Calculated properties

When the (001) surface plane of orthorhombic TiO2 (titanium dioxide) (Pnma, No. 62) (13.5 Å thick film) is calculated with PBEsol, the mean distance to the nearest neighbour is 1.836 Å, the distance between the film's outermost nuclei is 12.28 Å and the shortest distance between two atoms is 1.776 Å.
We ran PBE+D3(BJ) on antimony replacing niobium (SbNb) (next to 3 S and 3 Se) in trigonal Nb2Mo2SSe7 (P3m1, No. 156) (dopant: Sb, 25%) and found that its density of states within about 0.4 eV of the Fermi level is 0.354 states/eV per atom.
We ran PBE on the (010) surface of Ga2AlP2As (Cm) (7.8 Å film) and found that its ionization energy is 5.4 eV.
We ran PBE on trigonal Al3InN2As2 (P3m1, No. 156) and found that its energy of formation is -0.3 eV/atom.
We ran PBE on a neutral zinc vacancy (VZn) (site 1 of 3) in rhombohedral MgZn5O6 (R3, No. 146) (24-atom cell, chemical potentials of the pure elements) and found that its defect formation energy is 5.4 eV.
We ran r2SCAN on a rubidium-for-potassium substitution (8-fold site) in K3TaO8 (I-42m, no. 121) (1-in-6 replacement) (remark: doubtful: it includes the strain energy of another functional's geometry) and found that its substitution energy is 0.1 eV.
We ran LDA on the (001) surface plane of orthorhombic Sc2InN3 (Immm, No. 71) (14.4 Å thick film) and found that its electron affinity is 3.8 eV.
When the (110) surface of Nb5CN4 (I4/m) (19.7 Å film) is calculated with SevenNet-0 (machine-learned potential), the surface energy is 1.0 J/m2.